Q: What does r2SCAN give for RbNa2As (Pmmn)?
A: The Voigt–Reuss–Hill shear modulus is 8.92 GPa, the E$_{VRH}$ is 22.48 GPa, the Γ-point frequency of the computational cell's topmost phonon branch is 214.0 cm⁻¹, the Hill-averaged Poisson ratio is 0.260, the aggregate compressional wave velocity V$_P$ is 3.195 km s⁻¹ and the v$_t$ (polycrystal) is 1.819 km s⁻¹.

Task: estimate the MACE-MPA-0 (machine-learned potential) result for Ca$_2$IrRhSi$_2$ (P2$_1$/m).
Answer: Voigt–Reuss–Hill shear modulus 44.76 GPa, E$_{VRH}$ 113.2 GPa, Γ-point frequency of the computational cell's topmost phonon branch 319.6 cm⁻¹, Hill-averaged Poisson ratio 0.265, aggregate compressional wave velocity V$_P$ 4.836 km s⁻¹ and v$_t$ (polycrystal) 2.736 km s⁻¹